Computed values

hexagonal AlCu3Nb2 (P63/mmc, #194), (10-10) face, d_slab = 12.8 Å; DFT-r2SCAN; density of states within about 0.2 eV of the Fermi level 0.736 states/eV per atom; largest spin moment on one atom 0.515 μB
tetragonal MnMgRb2F6 (P4/mmm, #123), substitutional Zn impurity at the Mg site (ZnMg), sublattice concentration 1/4; DFT-r2SCAN (remark: not the ground state); net spin moment of the cell 20 μB; largest spin moment on one atom 4.405 μB
monoclinic ZrSrO3 (C2/c, #15), (0 1 0) face, d_slab = 10.0 Å; optB86b-vdW; electron affinity 2.0 eV
AlSr, (11-20) thin film, ≈9 Å thick, Al → Sn substitution at the outermost Al sites; DFT-HSE06; density of states within about 0.2 eV of the Fermi level 0.381 states/eV per atom
tetragonal CuNi9Fe2 (P4/mmm, #123), neutral Cu antisite on the Fe site (CuFe), supercell size: 48 atoms; DFT-r2SCAN; density of states within about 0.4 eV of the Fermi level 0.736 states/eV per atom; spin polarisation near the Fermi level -61.59 %; net spin moment of the cell 44.25 μB; largest spin moment on one atom 3.091 μB
Y3Zn2Si4 (C2/m), (001) surface, 15.7 Å film; r2SCAN+D3(BJ); work function 4.3 eV
orthorhombic Al2PbO4 (Ama2, #40); SevenNet-l3i5 (machine-learned potential); shear modulus (Hill average) 36.09 GPa; Young's modulus (Hill average) 91.33 GPa; Poisson's ratio (Hill average) 0.265; longitudinal speed of sound in a polycrystal 4.642 km/s; transverse speed of sound in a polycrystal 2.624 km/s; elastic Debye temperature 354.6 K
CaY2Ag6 (P6/mmm); DFT-PBEsol; volume 21 Å³ per atom